- hexagonal YNb₂B₆ [#191]: r²SCAN mean atoms-in-molecules (AIM) charge on Y 1.55 e, mean atoms-in-molecules (AIM) charge on Nb 1.39 e, mean atoms-in-molecules (AIM) charge on B -0.72 e
- trigonal K₂Ca₂Si₂O₇ [#162]: r²SCAN mean atoms-in-molecules (AIM) charge on K 0.85 e, mean atoms-in-molecules (AIM) charge on Ca 1.60 e, mean atoms-in-molecules (AIM) charge on Si 3.30 e, mean atoms-in-molecules (AIM) charge on O -1.64 e
- tetragonal Cd₂Ge₇O₁₆ [#117]: r²SCAN mean atoms-in-molecules (AIM) charge on Cd 1.44 e, mean atoms-in-molecules (AIM) charge on Ge 2.53 e, mean atoms-in-molecules (AIM) charge on O -1.29 e
- orthorhombic KFeCl₄ (potassium tetrachloroferrate(III)) [#52]: r2SCAN+U+rVV10 mean atoms-in-molecules (AIM) charge on K 0.87 e, mean atoms-in-molecules (AIM) charge on Fe 1.62 e, mean atoms-in-molecules (AIM) charge on Cl -0.62 e
- tetragonal La₂Ni₂Pd₅In [#127]: r²SCAN mean atoms-in-molecules (AIM) charge on La 1.47 e, mean atoms-in-molecules (AIM) charge on Ni -0.19 e, mean atoms-in-molecules (AIM) charge on Pd -0.59 e, mean atoms-in-molecules (AIM) charge on In 0.38 e
- Ba2ZnSbSe5 [Cmc21]: r2SCAN+rVV10 mean atoms-in-molecules (AIM) charge on Ba 1.44 e, mean atoms-in-molecules (AIM) charge on Zn 0.78 e, mean atoms-in-molecules (AIM) charge on Sb 1.12 e, mean atoms-in-molecules (AIM) charge on Se -0.96 e
- CaAs2P [P-1]: r²SCAN mean atoms-in-molecules (AIM) charge on Ca 1.45 e, mean atoms-in-molecules (AIM) charge on As -0.57 e, mean atoms-in-molecules (AIM) charge on P -0.30 e
- Sn2SbTe [I41/amd]: r2SCAN+rVV10 mean atoms-in-molecules (AIM) charge on Sn 0.52 e, mean atoms-in-molecules (AIM) charge on Sb -0.42 e, mean atoms-in-molecules (AIM) charge on Te -0.62 e